First-principles data

IrRuO5 (#12) | r2SCAN+rVV10 | net magnetization: 0.00 Bohr magnetons per atom
Be4HgSe5 (#33) | r2SCAN meta-GGA | net magnetization: 0.00 Bohr magnetons per atom
ZnTi2GeS6 (Pnma) | r2SCAN+rVV10 | net magnetization: 0.00 Bohr magnetons per atom
Cu2RuWO6 (Pc) | r2SCAN meta-GGA | net magnetization: 0.20 Bohr magnetons per atom
Ni4Co5MgY2 (#160) | DFT (PBEsol) (remark: the magnetic order is undecided) | net magnetization: 0.00 Bohr magnetons per atom
InAu2YSe5 (#11) | r2SCAN+rVV10 | net magnetization: 0.00 Bohr magnetons per atom
CdCo2NbP3 (#38) | r2SCAN+rVV10 | net magnetization: 0.00 Bohr magnetons per atom
HfNi2O5 (#2) | r2SCAN+U | net magnetization: 0.00 Bohr magnetons per atom
Sc3Fe4MnY8O24 (#9) | HSE06 hybrid DFT | net magnetization: 0.00 Bohr magnetons per atom
XeBr2 (#74) | r2SCAN+rVV10 | net magnetization: 0.00 Bohr magnetons per atom
Ti11B18C2 (P-6m2) | r2SCAN meta-GGA | net magnetization: 0.00 Bohr magnetons per atom
TiNb2O6 (P42/mnm) | r2SCAN+U+rVV10 | net magnetization: 0.00 Bohr magnetons per atom
Ni2NbTi (#6) | r2SCAN meta-GGA | net magnetization: 0.00 Bohr magnetons per atom
WInN3 (#61) | r2SCAN meta-GGA | net magnetization: 0.00 Bohr magnetons per atom
InWBa3P4 (#14) | r2SCAN meta-GGA | net magnetization: 0.00 Bohr magnetons per atom
Ni(BF4)F2 (P-1) | r2SCAN+U (remark: the magnetic order is undecided) | net magnetization: 0.12 Bohr magnetons per atom